According to hybrid DFT (HSE06), BaLaScHfO6 in R3 (remark: doubtful: it includes the strain energy of another functional's geometry) has a mixing energy relative to BaLa2HfO6 and BaSc2HfO6 in the R3 structure of -13.49 meV per atom.